a 5-layer stack of MoS2 in AbA CaC AcA CaC AbA stacking (sites lettered from the bottom, anions in capitals) was studied in optB86b-vdW (remark: not checked against measurements), where its valence-band maximum (VBM) vs. vacuum above the slab equals -5.568 eV and its conduction band minimum relative to the top vacuum level equals -4.593 eV.
Within r²SCAN+rVV10 on rescaled rev-vdW-DF2 geometries, Ni/Si-terminated NiSi(111) with one Ni atom 1.7 Å below the surface replaced by P (lattice constants ordered b < a < c, phosphorus displaced from the site upon relaxation) (remark: the same calculation in rev-vdW-DF2 missed its lab check on pure metals; a host atom moved far off its site; metastable, as the impurity lies over 1 eV lower away from the site) is found to have a P_Ni defect formation energy with chemical potentials from gas-phase PH3 minus 3/2 H2 for P and the ferromagnetic elemental solid for Ni of 1.65 eV and an energy of the impurity at this site relative to the same kind of site 4.0 Å deep (negative means more stable here) of -0.95 eV.
the gas-phase ion-pair formation e⁻ + Fe(CO)3 → Fe(CO)2⁻ + CO⁺ + e⁻ was studied in ωB97M-V//ωB97X-D3(BJ) (remark: not checked against measurements; a ground state's spin is unsure; spin-contaminated), where its 0 K thermochemical threshold energy equals 14.48 eV.
Within r²SCAN+rVV10//rev-vdW-DF2, Al(CH3CH(CH2)CH3)2(Cp)* → Al(CH3CH(CH2)CH3)(Cp)* + CH3CH(CH2)CH3* on the Al/Sc-terminated Al3Sc(111) surface (remark: this method puts whole depositions too far uphill) is found to have a ΔE_rxn (species adsorbed separately) of -0.18 eV.
Within PBEsol, Ga3Rh (No. 63) (at the r2SCAN equilibrium geometry, lattice constants ordered a < c < b) is found to have an average Fermi velocity of 6.18 ×10⁵ m/s.
A surface Ru atom (bonded to H, 6 Al and 4 Ru, and to Si of the adsorbate; 0.1 Å above the adsorbate-free surface's top heavy atom; one of 2 alike) beside reacted SiH3 (split into SiH (on Ru) and 2 × H (on Ru)) on bare RuAl(110) (coverage 1.00 per nm²) was studied in RPBE ΔSCF on r²SCAN+rVV10 geometries (remark: its lab check passed, but had no case like this; other products may be lower), where its ΔBE(Ru 3d5/2) vs. the substrate peak equals 0.37 eV.
Within rev-vdW-DF2//r²SCAN+rVV10, NH3 on am-InGaZnO4 with a surface OH concentration of 6.9×10¹⁴ cm⁻² (molecularly adsorbed at 0.86 per nm²) (remark: not checked against measurements; one small patch, and a learned potential made the glass; the surface is metastable, as it has a lower form) is found to have an Ead (negative values indicate attraction to the surface) of -0.90 eV.
Within LDA, ZrO2 (Pca2₁) doped with Ce at 6.25% of the cation sublattice ((001) epitaxial film, biaxial strain of -1%, alloy modelled by one Zr30Ce2O64 SQS, spatially uniform switching via a tetragonal structure) (remark: not checked against measurements) is found to have an energy barrier for polarization reversal of 27.0 meV per formula unit, an energy offset of the reversed-polarization state from the starting state, without dopant migration of 2.6 meV per formula unit and a ½ΔP on switching, c-axis component of 55.5 μC/cm2.
ZrO2:Mg (Pca2₁, 3.12% cation-site substitution, 1.56% of O sites vacant for charge balance) ((001) epitaxial film, biaxial strain of 0%, alloy modelled by one Zr31MgO63 SQS, spatially uniform switching via a tetragonal structure) was studied in r²SCAN+rVV10, where its mean anion displacement relative to the cations equals 0.539 Å and its effective charge per anion over the polarisation reversal path equals -1.97 e.
Within r2SCAN, the Σ13 (0001) twist grain boundary in hcp Ru is found to have a shortest Ru–Ru interatomic distance of 2.44 Å.
Within r²SCAN+rVV10, a free-standing (001) film of 3 cation layers cut from polar orthorhombic (Pca21) HfO2 (polar axis c, bare) (remark: the same calculation in HSE06 missed its lab check; it may have no barrier to the lower form; only metastable; the k-mesh can miss a band edge) is found to have an ionisation potential from the bulk valence band maximum at the positively polarised face of 6.35 eV and a bulk-based ionization potential (IP) of the negative polar face of 8.98 eV.
SiMe3Cl adsorbed on α-quartz SiO2(0001) with 9.7 geminal silanols per nm² (molecularly adsorbed at 0.70 per nm²) was studied in r²SCAN+rVV10 (remark: this method missed its lab check), where its Ead (negative values indicate attraction to the surface) equals -0.40 eV.
Within r²SCAN+rVV10 with HSE06 band edges, a carbon interstitial in 3R-InSe (remark: a further charge may be stable; a lower state may be missing; a charge may not be stable) is found to have an upper limit of the stable charge-state range of 1 e and a lowest thermodynamically stable charge state of 0.00 e.
Si-Si bond cleavage in Si(SiH3)(OH)2-SiH3 (a cluster model of silicon) by NH3 in aqueous solution (3 extra explicit H2O, [etchant] = 1 M, associative pathway) was studied in DLPNO-CCSD(T)/CBS//B3LYP-D4 plus ωB97M-V/SMD solvation (remark: this method missed its lab check; the change with temperature is unreliable), where its log10 k (Eyring, per bond, k in s⁻¹, 80 °C, 1 M etchant) equals -3.7.
perovskite-type LaAlO3 (film orientation: (001), biaxial strain: +2%, space group: Imma, No. 74) was studied in HSE06 on r²SCAN+rVV10 geometries (remark: not checked against measurements), where its calculated E_gap equals 4.90 eV.
Within LAK ΔSCF on r²SCAN geometries, an O atom (of a hydroxyl; neighbours Ga at 1.90 Å (which has 4 O), Zn at 2.06 Å (4 O), Zn at 2.24 Å (5 O); H at 1.008 Å; 1.01 Å from the defect) at interstitial H (charge -1; as a hydroxyl; nearest metals Zn at 2.3 Å, Ga at 2.5 Å, Ga at 2.5 Å, Zn at 2.6 Å and Zn at 2.8 Å) in amorphous In-Ga-Zn-O (In:Ga:Zn = 2:1:2) (remark: a learned potential made the glass; metals trap two of the electrons, and in HSE06 such forms are almost never as stable as charge +1; without the cell's charged background, about 0.2 eV higher per unit of positive charge) is found to have an O 1s core-level binding energy shift relative to the O average in the defect-free film of 1.42 eV.